Simulation summary

[r2SCAN+rVV10] MgIn2S4(100) on GaP(100): closest atomic contact across the interface = 2.33 Å, interfacial dipole shift = -0.354 eV
[r2SCAN+rVV10 with HSE06 band edges] cubic ZnS(110)/Ho2O3(110) heterojunction (remark: 4f levels left out): valence band offset of the film with respect to the substrate = 1.77 eV, conduction band offset of the film with respect to the substrate = -0.360 eV